Calculated properties

Within MACE-MPA-0 (machine-learned potential), a (1 0 0)-oriented delta-Ni3Sb surface (4.3 Å thin film) is found to have a surface formation energy of 1.1 J/m².
a (0001)-oriented hcp cobalt surface (4.0 Å thin film) was studied in PET-OMat-S (machine-learned potential), where its surface formation energy equals 2.1 J/m². When Co (β (HCP), P63/mmc) is measured, the mean surface energy is 2.1 J/m².